DFT results

threefold-coordinated Ge atom with one dangling bond and three Ge neighbours, near the interface between GeO2 and Ge(001), 1.5 Å into the Ge from interface 2, total charge 0, reaction: Ge• + HCl → Ge-Cl + H / r2SCAN meta-GGA (remark: one path at one site in one model; the released atom ends up bonded, not free; an end point may not be fully relaxed; not checked against measurements) / energy of the final state relative to the neutral dangling bond alone and HCl in the gas: 1.10 eV